Computed values

With r2SCAN, we obtain for ε-molybdenum trioxide a directionally averaged hole effective mass (harmonic mean) of 1.718 m_e.

Calculations on O2 Te1 Zn3 [Cmc2_1, orthorhombic] with PBE yield a directionally averaged hole effective mass (harmonic mean) of 0.788 m_e.

Calculations on Al6As2PSb3 [P31m] with r2SCAN yield a directionally averaged hole effective mass (harmonic mean) of 0.273 m_e, a shear modulus (VRH average) of 37.43 GPa, a Young's modulus (Voigt–Reuss–Hill average) of 94.19 GPa, a highest zone-center phonon frequency of the computed cell of 402.8 1/cm and a mixing enthalpy with respect to P3m1 Al2AsSb and P3m1 Al2PSb of -0.990 meV/atom.

With PBE+D3, we obtain for CdPO3 [R3] (remark: doubtful) a directionally averaged hole effective mass (harmonic mean) of 5.518 m_e.

Calculations on Al1 In1 O3 [R32, rhombohedral] with PBEsol (remark: doubtful) yield a directionally averaged hole effective mass (harmonic mean) of 1.714 m_e.

With PBE, we obtain for Mg2ZnSi3N6 [P31m] (remark: doubtful) a directionally averaged hole effective mass (harmonic mean) of 0.867 m_e.

With PBE+D3(BJ), we obtain for an ultrathin sheet of ordered Hf0.5Zr0.5PCl [Pm, monoclinic] (1 layer) (remark: doubtful) a directionally averaged hole effective mass (harmonic mean) of 1.494 m_e.

Calculations on Mg2Ag4SiGeTe8 [C2] with LDA (remark: doubtful: the gap is so narrow that the bands may be inverted) yield a directionally averaged hole effective mass (harmonic mean) of 0.132 m_e.